[r2SCAN+rVV10] CaPbI4 (P2/m, no. 10): mixing energy relative to PbI2 and CaI2 in the P-3m1 structure = 0.193 meV/atom